When Zn5Cu in P4/mmm (on the lattice of Ag5Cu) is calculated with DFT-PBEsol, the average nearest-neighbor distance is 2.750 angstrom and the ⟨d$_{NN}$⟩ (Zn site, 12-fold coordination) is 2.837 angstrom.
When trigonal Hg6 Mg2 S5 Se3 in P3m1 ((11-20) plane strained biaxially by +2.4%, remaining dimensions unchanged) is calculated with DFT-r2SCAN, the average nearest-neighbor distance is 2.590 angstrom, the min. Se–1NN distance is 2.604 angstrom and the maximum first-shell Se–neighbour separation r$_{max}$ is 2.723 angstrom.